| Crystal | Space group | System | Theory | Remark | Result | lab value |
|---|---|---|---|---|---|---|
| MoH2Cp2 adsorbed on Si-terminated tetragonal MoSi2(112) precovered with 3.6 N(CH3)2 per nm² | - | 1.65 nm² cell | rev-vdW-DF2 | - | net charge of the adsorbed species by Bader analysis 0.03 e; change in surface work function after adsorption -0.56 eV; ω$_{max}$ of the adsorbate (harmonic) 3170 1/cm | - |
| amorphous In-Zn mixed oxide with a molar In-to-Zn ratio of 5:1 | - | O atom (bonded to 4 In; 3.37 Å from the defect) at an O vacancy with one H 2.8 Å away (charge -1; as H on metal; the missing O was bonded to 3 In; the metals nearest to the vacant site are In at 1.5 Å, In at 1.9 Å, In at 2.3 Å, In at 2.8 Å and In at 3.4 Å) | r2SCAN | such values missed their lab check; a learned potential made the glass; metals trap two of the electrons, and in HSE06 such forms are almost never as stable as charge +1 | ¹⁷O quadrupole coupling C_Q (eQV_zz/h) 0.95 MHz; quadrupolar asymmetry parameter η$_{Q}$ 0.88 | - |
| interstitial O near the interface of amorphous SiO2 on amorphous InGaZnO4 | - | 4.7 Å into the amorphous InGaZnO4 from interface 1, bonded to 1 Ga + 1 In + 1 O at charge +2, bonded to 2 Ga + 2 In at charge -2 | r2SCAN | one site in one model; shallow levels aren't counted; includes a wider rearrangement of the stack; the defect moves or rebonds away from this site; its depth differs with its charge | stable defect charge at E$_{F}$ − E$_{V}$ = 0, with E$_{V}$ that of a-InGaZnO$_{4}$ 2 e; most stable charge state when E$_{F}$ lies at the CBM of a-InGaZnO$_{4}$ -2 e | - |
| Si on C's site near the interface of nitrided SiO2 on the polar faces of 4H-SiC | - | 3.1 Å into the 4H-SiC from interface 2, the C face, (000-1), of 4H-SiC against nitrided SiO2, at a site bonded to 4 Si | HSE06 | one site in one model; a metastable level; this method missed its lab check | optical charge-transition level from charge -1 to -2, relative to the 4H-SiC VBM 2.89 eV; E$_{rel}$ (q: -1 → -2, after the vertical transition) 0.45 eV; optical charge-transition level from charge -2 to -1, relative to the 4H-SiC VBM 2.05 eV; E$_{rel}$ (q: -2 → -1, after the vertical transition) 0.39 eV; ΔQ = (Σ m$_{i}$ ΔR_i²)^½ between charge states -1 and -2 1.4 amu^½ Å | - |
| GaAlAs$_{2}$ (space group P-4m2) with 12.5% of the Al atoms replaced by Zn (1.4×10²¹ cm⁻³) | - | ordered alloy, periodic array of neutral dopants, at the undoped r2SCAN lattice, no spin-orbit coupling | HSE06 on r2SCAN geometries | not checked against measurements | number of free holes per dopant atom 1; calculated band gap E$_{g}$ of the undoped host 1.824 eV | - |
| Ir(111) (clean surface) | - | C atom (bonded to H, 2 C and Hf) of intact adsorbed HfCp(NMe2)3, coverage 0.98 per nm² | r2SCAN ΔSCF on r2SCAN+rVV10 geometries | its lab check passed, but had no case like this; partly dissociated, with a bond stretched by over 18% | E$_{B}$(C 1s) (E$_{F}$ = 0, calibrated to one experimental line) 283.66 eV | - |
| hexagonal TaB$_{2}$ | P6/mmm | one F atom captured by the B monovacancy, F next to 1 B | r2SCAN | the real crystal is probably full of vacancies, unlike this ideal one | closest F-B contact 1.48 Å; off-centre distance of fluorine from the closest ideal boron site (vacated) 0.94 Å | - |
| cubic Pt (112) surface | Fm-3m | unreconstructed, vicinal to (111) | r2SCAN+rVV10 on rescaled PBEsol geometries | not checked against measurements | workfunction 5.68 eV | Pt (Fm-3m): work function 5.3 eV (in vacuum) |
| P42/nmc-phase ZrO$_{2}$ whose cation sites are 3.12% Y and whose anion sites are 1.56% Cl | - | stress-free, one quasi-random Zr31YO63Cl cell | HSE06 on r2SCAN+rVV10 geometries | the same calculation in r2SCAN+rVV10 missed its lab check | energy difference from the polar Pca2_1 phase, E − E(Pca2_1) 36.1 meV per formula unit | - |
| single H adatom on uncoated NiAl(110) | - | - | transition-state theory on r2SCAN+rVV10 | this method missed its lab check on barriers | adatom hop rate per path along the easy diffusion direction at 25 °C 1.4e+09 s⁻¹; adatom hop rate per path along the easy diffusion direction at 100 °C 8.9e+09 s⁻¹; adatom hop rate per path along the easy diffusion direction at 250 °C 7.3e+10 s⁻¹; adatom hop rate per path along the easy diffusion direction at 400 °C 2.3e+11 s⁻¹ | - |
| clean hexagonal La$_{2}$O$_{3}$(0001) slab | - | ordered monolayer of the sulfonic acid C10H5F17O3S (R-SO3H → RSO3* + H*, R = 1H,1H,2H,2H-perfluorodecyl, H* on a surface anion) | rev-vdW-DF2 | not checked against measurements; a small difference, which magnifies errors; at one density or more, includes a rearrangement of the surface | incremental reaction energy per added molecule (2.49 → 2.99 nm⁻², negative if exothermic) -3.1 eV; incremental reaction energy per added molecule (2.99 → 3.74 nm⁻², negative if exothermic) -3.3 eV | - |
| bare W(110) | - | C atom (bonded to H, O and 2 C) of intact adsorbed AlMe2(OiPr), coverage 0.88 per nm² | r2SCAN+rVV10 | at best metastable, as a reacted form is lower | bond distance R(C–H) 1.11 Å; bond distance R(C–O) 1.45 Å; d_C-C 1.51 Å; height above the topmost non-hydrogen atom of the adsorbate-free surface 3.1 Å | - |
| formation of Ge(ONH$_{2}$)(SiH$_{3}$)$_{3}$ and SiH$_{4}$ from NH$_{2}$OH and Ge(SiH$_{3}$)$_{4}$ in aqueous solution | - | undissociated molecules at 1 mol/L in pure water, no explicit solvent | r2SCAN-D4/SMD//B3LYP-D4 | checked against only a few measurements | Gibbs free energy of reaction at 25 °C 23.2 kJ mol⁻¹ | - |
| cubic GaP | - | selenium–vacancy defect pair (Se$_{\mathrm{P}}$–V$_{\mathrm{P}}$), in the lowest form on its migration path | r2SCAN | a rival form or path lies close; not checked against measurements | P$_{min}$ (q = -2, E$_{F}$ at VBM), lowest principal value of the elastic dipole tensor P$_{ij}$ (P > 0 for expansion) -10.7 eV; middle of the three eigenvalues of the elastic dipole P, charge state q = -2, Fermi level pinned at the VBM, P > 0 for expansion 4.3 eV; largest principal value of the elastic dipole tensor in charge state -2 with the Fermi level at the VBM (positive for lattice expansion) 4.5 eV | - |
| orthorhombic Nb$_{5}$B$_{6}$ | Cmmm | with the a axis shorter than b | r2SCAN + Boltzmann transport | this method missed its lab check | ρ$_{a}$(295 K), phonon-limited 10.9 uOhm cm; phonon-limited electrical resistivity along b at 295 K 12.1 uOhm cm; phonon-limited electrical resistivity along c at 295 K 13.8 uOhm cm; ρ$_{ph}$,avg at 295 K (average over directions) 12.1 uOhm cm | - |
| ligand redistribution SiH$_{2}$I$_{2}$(g) + Al(CH$_{3}$)$_{2}$Cl(g) → SiHClI$_{2}$(g) + AlH(CH$_{3}$)$_{2}$(g) | - | - | transition-state theory with Eckart tunneling on PBE0-D3(BJ)//ωB97X-D3(BJ) | not checked against measurements | log10 k$_{HPL}$ at 100 °C (k in cm³/molecule/s) -24.6; log10 k$_{HPL}$ at 200 °C (k in cm³/molecule/s) -22.6; log10 k$_{HPL}$ at 300 °C (k in cm³/molecule/s) -21.3; log10 k$_{HPL}$ at 400 °C (k in cm³/molecule/s) -20.3 | - |
| hafnon (HfSiO$_{4}$) | - | potassium atom occupying a silicon lattice site | r2SCAN with HSE06 band edges + a polaron self-interaction correction | a charge may not be stable | zero-phonon line energy E$_{ZPL}$ for capture of an electron by the defect with charge -2 3.78 eV; Franck–Condon relaxation energy on electron trapping by the -2 charge state 1.55 eV; mean phonon energy E$_{ph}$ for capture of an electron by the -2 charge state 79 meV; Huang–Rhys factor (lower bound) for electron capture in the -2 charge state 19.5; classical NMP barrier (e⁻ capture, initial charge state -2) 0.80 eV; PL FWHM (300 K, electron capture, initial charge -2) 0.87 eV | - |
| a perfect crystal of fcc Cu | - | pulled normal to (321) at 0 K with the lateral lattice held and no shear, in its smallest cell, which allows no slip | r2SCAN | - | mean transverse (lateral) stress at maximum normal stress, positive in tension 14.5 GPa | - |
| reaction Cu(hfac)(cod)(g) + 2 Al(C2H5)3(g) → CuAl2(s) + cod(g) + 3/5 CHCCHCCF2(g) + 6 C2H4(g) + 2 CO(g) + 1/2 H2(g) + 24/5 HF(g) | - | cod: 1,5-cyclooctadiene, hfac: hexafluoroacetylacetonate | optB88-vdW//rev-vdW-DF2 | this method missed its lab check, putting depositions too far uphill | ΔE$_{elec}$ of reaction 7.44 eV; reaction free energy at 200 °C with each gas at 1 bar -1.76 eV; reaction free energy at 300 °C with each gas at 1 bar -3.50 eV; reaction free energy at 400 °C with each gas at 1 bar -5.22 eV | - |
| transition state of the gas-phase reaction CoCp2 + Si(OH)3(Si(OH)3) → Co(Si(OH)3)Cp + Si(OH)3(cyclo[CHCHCHCHCH]) | - | doublet path, step 1 of 2; second reactant: a molecular model of an oxygen vacancy, which is an Si-Si bond; surface modeled: silica | ωB97X-D3(BJ) | another of the model's groups binds in the highest saddle, which may lie too low | Si–C separation for the bond created by the reaction 3.16 Å; Mayer bond order of the Si–C bond formed in the reaction 0.03 | - |
| C | Fd-3m | Be on C's site next to a vacancy of C, net spin 2 μB at charge -2 and 1 μB at charge -3 | HSE06 | an unsure charge correction; from an extrapolated curve; such barriers missed their lab check, and real ones can be far lower | classical thermal barrier for electron capture from the 1D configuration-coordinate model, starting charge state -2 0.10 eV | - |
| gaseous RuBr4 | - | name: ruthenium tetrabromide | G0W0@ωB97X-D3(BJ)//ωB97X-D3(BJ) | not checked against measurements | ionisation energy of occupied level 1, counted from the highest, degenerate levels grouped 9.3 eV; ionisation energy of occupied level 2, counted from the highest, degenerate levels grouped 10.7 eV; ionisation energy of occupied level 3, counted from the highest, degenerate levels grouped 11.8 eV; ionisation energy of occupied level 4, counted from the highest, degenerate levels grouped 12.9 eV; ionisation energy of occupied level 5, counted from the highest, degenerate levels grouped 13.1 eV; ionisation energy of occupied level 6, counted from the highest, degenerate levels grouped 13.3 eV | - |
| gaseous InMe2(OtBu) | - | name: (tert-butoxo)dimethylindium | binary-encounter-Bethe (BEB) theory on G0W0 levels//ωB97X-D3(BJ) | not checked against measurements | electron-impact ionization rate constant (Maxwellian EEDF, T$_{e}$ = 2 eV) 6e-16 m³/s; electron-impact ionization rate constant (Maxwellian EEDF, T$_{e}$ = 3 eV) 4.9e-15 m³/s; electron-impact ionization rate constant (Maxwellian EEDF, T$_{e}$ = 5 eV) 3.2e-14 m³/s; electron-impact ionization rate constant (Maxwellian EEDF, T$_{e}$ = 10 eV) 1.7e-13 m³/s | - |
| amorphous-phase GeSe | - | reaction Ge-Ge + CH3OH → Ge-OCH3 + H-Ge of one molecule with one Ge-Ge bond, at one 2.55 Å bond picked for a low transition state, with the attacked Ge bonded to 1 Se and 3 Ge, and the leaving Ge to 3 Se and 1 Ge at angles of 110°, 110° and 127° to the bond | r2SCAN+rVV10 | a learned potential made the glass; other bonds change too | ZPVE contribution to the reactant-complex energy (w.r.t. the infinitely separated molecule and glass) 0.06 eV; reaction-energy zero-point correction ΔZPE (free gas and pristine glass as reference) -0.03 eV | - |
| hydroxylated wz-ZnO(0001) (5.6 μ-OH nm⁻²) | - | N atom (in C2H7GaNO; bonded to 2 C and Ga, and to Zn of the surface) of the adsorbed product of the step O-Ga(NMe2)2* + H2O → O-Ga(NMe2)(OH)* + HNMe2 (earlier: Ga(NMe2)3 monomer binds at O-H and loses NMe2 as HNMe2), coverage 0.92 per nm² | r2SCAN ΔSCF on r2SCAN+rVV10 geometries | its lab check passed, but had no case like this; the slab has an unscreened polarization field; the slab's own field lowers the top's lines by roughly 0.2 eV against the substrate's; the product may have lower forms | N 1s binding energy (referenced to the vacuum level of the adsorbate-free surface, calibrated to one measured line) 401.74 eV | - |
| amorphous In-Ga-Zn-O (In:Ga:Zn = 2:1:3) | - | O atom (bonded to 4 In; 2.72 Å from the defect) at interstitial H (charge -1; as a hydroxyl; nearest metals Zn at 2.2 Å, In at 2.4 Å, In at 2.6 Å, Zn at 2.7 Å and Zn at 2.8 Å) | LAK on r2SCAN geometries | such values missed their lab check; a learned potential made the glass; it may ionize in a larger cell; metals trap two of the electrons, and in HSE06 such forms are almost never as stable as charge +1 | ¹⁷O quadrupole coupling C_Q (eQV_zz/h) -1.05 MHz | - |
| cubic CoSi$_{2}$ | Fm-3m | vacancy-assisted iridium migration, on Co's site, paired with a vacancy of Co | PBEsol on r2SCAN geometries | the same calculation in r2SCAN missed its lab check; an upper bound | activation energy of diffusion at a fixed vacancy concentration 2.39 eV | - |
| cubic Si | Fd-3m | 30° Shockley partial dislocation with an Au interstitial, Burgers vector 1/6⟨112⟩, line along ⟨110⟩, glide plane (111), core structure: glide set, with its core atoms paired along the line, one defect per 15.4 Å of line | dielectric-dependent r2SCAN hybrid on r2SCAN geometries | the same calculation in r2SCAN missed its lab check | dislocation binding energy of the defect with charge +1, positive if attractive 1.42 eV | - |
| a-InGaZnO$_{4}$ surface at a coverage of 6.9 OH/nm² | - | band of the O-H stretch of OH bonded to Ga (one mode per cell) at the reacting site before the step O-SiH2(NEt2)* + H2O → O-SiH2(OH)* + HNEt2 (earlier: SiH2(NEt2)2 binds at O-H and loses NEt2 as HNEt2), 1.2 nm² cell | PBEsol | such values missed their lab check in r2SCAN+rVV10; one small patch, and a learned potential made the glass | wave number (harmonic) 3701 1/cm | - |
| the reaction Zr(CH3)2* + H* → Zr(CH3)* + CH4* on Si-terminated ZrSi2(021) (axes c < a < b) | - | - | rev-vdW-DF2 | the saddle is only one stage's, and another may be higher; DFT didn't follow the whole path | d(Zr–C) at the transition state for the bond being cleaved 2.38 Å; C···H distance in the TS geometry (bond making) 1.68 Å; abs(ν$_{imag}$) at the TS, rigid slab 745 1/cm; Bader charge on the adsorbate in the transition state (net) 0.44 e; zero-point vibrational energy correction to the forward reaction barrier -0.03 eV | - |
| cubic ZnTe | - | aluminum–vacancy defect pair (Al$_{\mathrm{Zn}}$–V$_{\mathrm{Te}}$), charge +1, Cs symmetry, local vibrational mode: the 2nd highest of 4 | r2SCAN | the structure may be metastable in r2SCAN | mode kinetic energy fraction on the defect Al 0.87; fraction of the mode's kinetic energy on a Te atom 2.70 Å from the defect's Al atom (larger fraction of 2 such atoms) 0.05; squared amplitude of the normalised mass-weighted eigenvector on a Te atom 2.70 Å from the defect Al, smaller of 2 such values 0.05; angle of the mode eigenvector to a ⟨110⟩ axis at the defect's aluminum atom 0 degrees | - |
| surface-fluorinated rutile TiO$_{2}$(110) with F coverages of 5.2 nm⁻² (terminal) and 5.2 nm⁻² (bridging) | - | etch step *TiF + HCl(g) → *TiF-Cl + H (on 1 O) (HCl splitting its H-Cl bond), 1.15 nm² cell | ωB97M-V//r2SCAN+rVV10 | not checked against measurements; sensitive to the slab's thickness; the surface is metastable, as it has a lower form | initial-state adsorption energy E$_{ads}$ (negative values indicate binding) -0.20 eV; reaction energy from the separated reactants to the product 1.24 eV | - |